DFT results

Within HISS + transition-state theory with r2SCAN prefactors, V_O defect in amorphous InGaZnO₄ with a low density of 5.53 g/cm³ (realization no. 7 of the 168-atom cell) (remark: a learned potential made the glass; not checked against measurements; the highest saddle's energy is only estimated) is found to have an activation energy Ea for diffusion of the defect with charge +2 between 100 and 400 °C of 1.81 eV and a log10 of the Arrhenius prefactor of the diffusivity in cm²/s for charge +2 between 100 and 400 °C of -0.9.